Sb2O2S in Pnnm was studied in DFT-PBEsol, where its bulk modulus B_0 equals 57 GPa. Within DFT (LDA), Cr5S4 in I4/m (on the lattice of V5S4) is found to have a near-Fermi-level density of states (DOS, window half-width ≈ 0.2 eV) of 1.042 states/eV per atom, a spin polarization near the Fermi level of 23.18 % and a maximum site-projected spin moment of 1.189 μ_B. LaYIr2Al in C2 was studied in DFT-r2SCAN, where its near-Fermi-level density of states (DOS, window half-width ≈ 0.4 eV) equals 0.573 states/eV per atom. KBaSrO6I in R3 was studied in MACE-MPA-0 (machine-learned potential), where its single-crystal elastic constant C44 equals 15.23 GPa, its ν_VRH equals 0.307, its polycrystalline longitudinal elastic wave velocity v_l equals 3.992 km s⁻¹, its v_t (polycrystal) equals 2.106 km s⁻¹ and its θ_D from elastic constants equals 262.7 K.